DFT results

SrSc2HfO6 (No. 123) by DFT-HSE06 => atomic volume 12.5 Å3/atom
Sn4C3O (No. 65) by DFT-PBEsol => ΔEf 0.63 eV/atom